r²SCAN+D3(BJ) gives W4S3Se4Te (Cm, #8) (+1.6% [010] uniaxial strain, lateral dimensions fixed) an average nearest-neighbour interatomic distance of 2.473 Å, a shortest Te–neighbor distance in the first coordination shell of 2.696 Å and a maximum first-shell bond length around tellurium of 2.704 Å.
DFT-PBEsol gives CaPd5 (P6/mmm, #191) (sheared by +1.5% between the [11-20] and [0001] axes) an average nearest-neighbour interatomic distance of 2.703 Å, a shortest Pd–neighbor distance in the first coordination shell of 2.628 Å and a maximum first-shell bond length around palladium of 2.682 Å.
DFT-PBE gives a two-dimensional (2D) nanosheet of AlCl3 (aluminium trichloride) (in-plane strain: +2%, biaxial) an average nearest-neighbour interatomic distance of 2.362 Å, a separation of the outermost nuclei along the surface normal of 2.665 Å, a shortest Cl–neighbor distance in the first coordination shell of 2.362 Å and a maximum first-shell bond length around chlorine of 2.362 Å.
DFT-r2SCAN predicts that ordered Ge0.5Si2.5N4 (Pm, #6) (ε_biax = +2% in the (001) plane, all other strains zero) has an average nearest-neighbour interatomic distance of 1.755 Å, a shortest N–neighbor distance in the first coordination shell of 1.725 Å and a maximum first-shell bond length around nitrogen of 1.854 Å.
PBE+D3(BJ) gives HfSSe (P3m1) (-3.6% biaxial strain in the (0001) plane, other dimensions held) an average nearest-neighbour interatomic distance of 2.556 Å, a shortest S–neighbor distance in the first coordination shell of 2.512 Å and a maximum first-shell bond length around sulfur of 2.512 Å.
DFT-PBEsol gives In2AlAs2Sb (Imm2, #44) (ε_biax = +2.4% in the (010) plane, all other strains zero) an average nearest-neighbour interatomic distance of 2.641 Å, a shortest Sb–neighbor distance in the first coordination shell of 2.677 Å and a maximum first-shell bond length around antimony of 2.821 Å.
DFT-PBEsol gives ScNbSi2 (Pmn2_1, #31) (ε_biax = +2.4% in the (010) plane, all other strains zero) an average nearest-neighbour interatomic distance of 2.561 Å, a shortest Si–neighbor distance in the first coordination shell of 2.454 Å and a maximum first-shell bond length around silicon of 2.965 Å.
DFT-PBE gives SrSm (R-3m, #166) (using the CaSm cell parameters) an average nearest-neighbour interatomic distance of 3.826 Å and an average Sr-site bond length (12 nearest neighbors) of 3.858 Å.
DFT-PBE predicts that ordered ZrIn1.5Al1.5 (P-4m2, #115) (+3% [001] uniaxial strain, lateral dimensions fixed) has an average nearest-neighbour interatomic distance of 3.040 Å, a shortest Zr–neighbor distance in the first coordination shell of 3.038 Å and a maximum first-shell bond length around zirconium of 3.152 Å.
DFT-PBEsol gives MnNiF4 (Cmmm, #65) (-2.4% [100] uniaxial strain, lateral dimensions fixed) an average nearest-neighbour interatomic distance of 2.006 Å, a shortest Ni–neighbor distance in the first coordination shell of 1.997 Å and a maximum first-shell bond length around nickel of 2.016 Å.
DFT-PBEsol predicts that a two-dimensional (2D) nanosheet of GeBiSbS4 (in-plane strain: +0.5%, biaxial) has an average nearest-neighbour interatomic distance of 2.687 Å, a separation of the outermost nuclei along the surface normal of 9.585 Å, a shortest S–neighbor distance in the first coordination shell of 2.653 Å and a maximum first-shell bond length around sulfur of 2.953 Å.
DFT-PBE gives InAl2As3 (P3m1, #156) (using the InAl2Sb3 cell parameters) an average nearest-neighbour interatomic distance of 2.694 Å and an average As-site bond length (4 nearest neighbors) of 2.756 Å.
DFT-PBEsol gives NbPtAl2 (I-4m2, #119) (using the NbNiAl2 cell parameters) an average nearest-neighbour interatomic distance of 2.668 Å and an average Pt-site bond length (12 nearest neighbors) of 2.733 Å.
DFT-r2SCAN gives TiNbN2 (P4/mmm, #123) (ε_biax = +2.4% in the (110) plane, all other strains zero) an average nearest-neighbour interatomic distance of 2.170 Å, a shortest Ti–neighbor distance in the first coordination shell of 2.170 Å and a maximum first-shell bond length around titanium of 2.222 Å.
DFT-PBEsol predicts that FePd2Ni3 (P4mm, #99) (using the FeCo2Ni3 cell parameters) has an average nearest-neighbour interatomic distance of 2.406 Å and an average Pd-site bond length (12 nearest neighbors) of 2.494 Å.
DFT-PBE gives L12 LiAl3 (sheared by +6.75% between the [001] and [110] axes) an average nearest-neighbour interatomic distance of 2.782 Å, a shortest Al–neighbor distance in the first coordination shell of 2.782 Å and a maximum first-shell bond length around aluminum of 2.918 Å.
DFT-PBEsol gives CdZnSn2O6 (R3, #146) (sheared by +2.25% between the [1-100] and [0001] axes) an average nearest-neighbour interatomic distance of 2.058 Å, a shortest Zn–neighbor distance in the first coordination shell of 2.041 Å and a maximum first-shell bond length around zinc of 2.347 Å.
PBE+D3(BJ) predicts that ZrSnSSe3 (P3m1) (+2% biaxial strain in the (0001) plane, other dimensions held) has an average nearest-neighbour interatomic distance of 2.680 Å, a shortest Se–neighbor distance in the first coordination shell of 2.727 Å and a maximum first-shell bond length around selenium of 2.730 Å.
rev-vdW-DF2 predicts that Ge8SSe3Te4 (Pm) (+2.4% uniaxial strain along [010], other dimensions held) has an average nearest-neighbour interatomic distance of 2.625 Å, a shortest S–neighbor distance in the first coordination shell of 2.412 Å and a maximum first-shell bond length around sulfur of 2.585 Å.
DFT-PBEsol predicts that NaAg4Bi2 (R-3m, #166) (using the NaAg4Sb2 cell parameters) has an average nearest-neighbour interatomic distance of 2.868 Å and an average Bi-site bond length (10 nearest neighbors) of 3.065 Å.
DFT-PBE gives SrZrO3 (Cm) (on the lattice of CaZrO3) an average nearest-neighbour interatomic distance of 2.099 Å and an average Sr-site bond length (7 nearest neighbors) of 2.510 Å.
DFT (LDA) predicts that In2GaAs3 (P3m1, #156) (using the In2GaP3 cell parameters) has an average nearest-neighbour interatomic distance of 2.434 Å and an average As-site bond length (4 nearest neighbors) of 2.467 Å.
DFT-PBE gives Ta2Ru3Co3 (Pmmm, #47) (sheared by +4.5% between the [010] and [100] axes) an average nearest-neighbour interatomic distance of 2.612 Å, a shortest Co–neighbor distance in the first coordination shell of 2.612 Å and a maximum first-shell bond length around cobalt of 2.732 Å.
PBE+D3(BJ) gives LiCH3O3 (Pna21) (-1.5% biaxial strain in the (001) plane, other dimensions held) an average nearest-neighbour interatomic distance of 1.206 Å, a shortest H–neighbor distance in the first coordination shell of 0.991 Å and a maximum first-shell bond length around hydrogen of 1.108 Å.
DFT-PBEsol gives Li2GeMoO6 (R-3, #148) (sheared by +1.5% between the [11-20] and [1-100] axes) an average nearest-neighbour interatomic distance of 1.905 Å, a shortest O–neighbor distance in the first coordination shell of 1.882 Å and a maximum first-shell bond length around oxygen of 1.977 Å.
DFT-PBEsol gives Sb2MnFeO6 (R3, #146) (+3% [0001] uniaxial strain, lateral dimensions fixed) an average nearest-neighbour interatomic distance of 1.949 Å, a shortest Mn–neighbor distance in the first coordination shell of 1.904 Å and a maximum first-shell bond length around manganese of 2.034 Å.
DFT-r2SCAN predicts that Mg2GeSiO6 (Cc, #9) (+3.6% [010] uniaxial strain, lateral dimensions fixed) has an average nearest-neighbour interatomic distance of 1.749 Å, a shortest Si–neighbor distance in the first coordination shell of 1.616 Å and a maximum first-shell bond length around silicon of 1.660 Å.
DFT (LDA) gives a two-dimensional (2D) nanosheet of SnPbSSe (in-plane strain: +1.5%, biaxial) an average nearest-neighbour interatomic distance of 2.635 Å, a separation of the outermost nuclei along the surface normal of 2.723 Å, a shortest Sn–neighbor distance in the first coordination shell of 2.547 Å and a maximum first-shell bond length around tin of 2.547 Å.
DFT-PBE predicts that Li2PbMgP2O8 (P-3, #147) (using the Li2BaMgP2O8 cell parameters) has an average nearest-neighbour interatomic distance of 1.755 Å and an average Pb-site bond length (12 nearest neighbors) of 2.882 Å.
DFT-PBE gives ZrAl8 (I4/mmm) (on the lattice of ZrGa8) an average nearest-neighbour interatomic distance of 2.901 Å and an average Al-site bond length (12 nearest neighbors) of 2.960 Å.
DFT-PBEsol predicts that Au3Ag3Sn2 (Pmm2) (on the lattice of Ni3Ag3Sn2) has an average nearest-neighbour interatomic distance of 2.745 Å and an average Au-site bond length (12 nearest neighbors) of 2.785 Å.
DFT-PBE predicts that YInN2 (P4/nmm, #129) (+1.6% [110] uniaxial strain, lateral dimensions fixed) has an average nearest-neighbour interatomic distance of 2.307 Å, a shortest In–neighbor distance in the first coordination shell of 2.245 Å and a maximum first-shell bond length around indium of 2.474 Å.